- ordered Hf0.25Zr0.75Zn2 (space group P3m1), point defect v_Zn^{×} (site 2 of 4), relative to the pure elements, supercell of 36 atoms: GGA-PBEsol E_f 2.1 eV
- AuNi5Se8 (space group F-43m), point defect v_Se^{×} (next to 4 Ni), relative to the pure elements, supercell of 28 atoms: TM (remark: doubtful: it includes the strain energy of another functional's geometry) E_f 2.0 eV
- Al3In2PdY3 (space group P31m), point defect H_i^{×}, relative to the pure elements, supercell of 27 atoms: GGA-PBEsol E_f -0.1 eV
- As4Ga6PSb (space group Cm), point defect Ga_i^{×}, relative to the pure elements, supercell of 36 atoms: TM (remark: doubtful: it includes the strain energy of another functional's geometry) E_f 1.8 eV
- ordered In0.25Ga0.75S (space group R3m), point defect v_S^{×} (site 1 of 4), relative to the pure elements, supercell of 32 atoms: PET-OMat-S+D3(BJ) (machine-learned potential) E_f 3.2 eV
- KPPb (space group P63mc), point defect v_Pb^{×}, relative to the pure elements, supercell of 24 atoms: r²SCAN E_f 2.9 eV
- C2Hf3MoSi2 (space group P3m1), point defect v_C^{×} (next to 3 Hf and 3 Mo), relative to the pure elements, supercell of 32 atoms: GGA-PBEsol E_f 2.0 eV
- Sc2MnPt9 (space group P4/mmm), neutral O interstitial, 24-atom cell, from the pure elements: r²SCAN (remark: doubtful: it includes the strain energy of another functional's geometry) E_f 1.1 eV